Simulation summary

Within PBEsol, the Ru_Bi defect (6-fold site) in triclinic bismuth tetroxide (BiO2) (P-1) (sublattice concentration 1/12) is found to have a substitution energy of 0.0 eV.